DFT results

compound, symmetry, method, result
delafossite PdCoO2, R-3m, optB88-vdW, density of states within about 0.2 eV of the Fermi level 0.180 states/eV per atom; mean Fermi velocity 4.804 10⁵ m/s
RhPt, "Pmmn, no. 59", DFT (PBEsol), theoretical band gap 0.00 eV